The etch step (*Ge)GeCl3 + H(g) → *Ge• + GeHCl3(g) (H• breaking the last Ge-Ge back bond; once the site has reacted with 2 Cl2) on Si0.5Ge0.5(100)-(2×1), with one Cl on each dimer atom (at a site with one Ge that starts bonded to Cl at 2.17, Cl at 2.17, Cl at 2.19 and Ge at 2.57 Å, whose 2.57 Å bond breaks, 1.22 nm² cell) was studied in rev-vdW-DF2//r2SCAN+rVV10 (remark: r2SCAN+rVV10 missed its lab check on barriers; a lower path may exist; includes the strain of a crowded layer; may include the relief of strain in an etched pit; one random arrangement of the alloy; semilocal DFT tends to lower or remove radicals' barriers), where its reverse barrier (from the adsorbed products) equals 3.25 eV.
The etch step *Ga + *AsH + HF(g) + NH3(g) → *Ga-F + *AsH-H + NH3(g) (HF splitting its H-F bond over Ga and AsH, with NH3 as the proton's relay) on (2×2) GaAs(100) capped by As dimers, one H per dimer (1.28 nm² supercell) was studied in rev-vdW-DF2//r2SCAN+rVV10 (remark: not checked against measurements; a higher saddle may lie on the way; a lower path may exist; the saddle covers only a later part of the step; the saddle covers only part of the step), where its reverse barrier (from the adsorbed products) equals 0.42 eV.
Within HSE06-D3(BJ)//r2SCAN+rVV10, the etch step Cl2(g) → Cl (on a further Ge) + Cl (on a further Ge), with the surface's Ge-Ge and Ge-Ge parted, and Ge-F formed (the first reaction of Cl2 near the Ge-Ge back bond of (*Ge)GeF3; once the site has reacted with 2 F2) on Ge(111) with one F bonded to every outermost Ge atom (1.25 nm² supercell) (remark: r2SCAN+rVV10 missed its lab check on barriers; a ligand bridges two atoms, which the equation doesn't show; an adsorbed atom starts beneath the surface; another bond may react more easily) is found to have a reverse barrier of 1.92 eV.
Within rev-vdW-DF2//r2SCAN+rVV10, the etch step (*Si)CH3 + *Si-H → *Si-*Si + CH4(g) (CH4 leaving, with a neighbour's H; once the site has reacted with 2 H2) on 4H-SiC(000-1), with one H on each top C atom (0.98 nm² cell) (remark: r2SCAN+rVV10 missed its lab check on barriers; may include the relief of strain in an etched pit; on the hexagonally stacked one of this polytype's two terraces; other bonds change too) is found to have a reverse barrier (from the adsorbed products) of 2.31 eV.
Within HSE06-D3(BJ)//r2SCAN+rVV10 with a CCSD(T) cluster correction, the etch step (*O)2SiF2 + HF(g) + NH3(g) → (*O)SiF3 + *OH + NH3(g) (HF breaking the Si-O back bond, with NH3 as the proton's relay) on α-quartz SiO$_2$(0001) at a coverage of 9.7 F nm⁻² (cell area 1.44 nm²) (remark: r2SCAN+rVV10 missed its lab check on barriers; a barrierless path may exist; a higher saddle may lie on the way; the saddle covers only a later part of the step; the saddle covers only part of the step) is found to have a reverse barrier (from the adsorbed products) of 0.18 eV.
the •Ge≡Ge3 defect near the GeO$_2$/Ge(001) interface (1.5 Å into the Ge from interface 2, total charge -1, reaction: Ge-H + H in a bond of the channel → bare Ge + H2) was studied in r²SCAN (remark: one path at one site in one model; the bonds that change differ from those named; may include a change elsewhere in the stack; an end point may not be fully relaxed; the products have a lower arrangement; not checked against measurements), where its reverse barrier equals 1.35 eV and its reaction energy (final less initial state) equals -0.13 eV.
Within rev-vdW-DF2//r2SCAN+rVV10, the etch step (*N)3Si(NH2) + HF(g) → (*N)2SiF(NH2) + *NH (HF breaking the Si-N back bond) on Si$_3$N$_4$ (amorphous, surface NH$_2$: 4.3 nm⁻², surface NH: 4.3 nm⁻²) (surface Si with pre-reaction bonds to N of 1.73, 1.73, 1.79 and 1.79 Å, of which the 1.79 Å one breaks, lateral cell area 1.16 nm²) (remark: r2SCAN+rVV10 missed its lab check on barriers; a higher saddle may lie on the way; its edge-sharing tetrahedra may be unusually reactive; one patch of a glass that a learned potential made; one site of one small amorphous model; the product has a lower form; the surface is metastable, as it has a lower form) is found to have a reverse barrier of 1.49 eV.
The reaction OH* + MeSO3H → O3SMe* + H2O (surface group's replacement) on hydroxylated bixbyite Y$_2$O$_3$(111) with 3.1 bridging OH/nm² (1.94 nm² supercell) was studied in r2SCAN+rVV10 (remark: not checked against measurements; a barrierless path may exist; a higher saddle may lie on the way; a lower path may exist; the product isn't quite the equation's; the saddle covers only a later part of the step; the saddle covers only part of the step; the saddle may be that of another motion), where its reverse barrier (from the adsorbed products) equals 0.81 eV.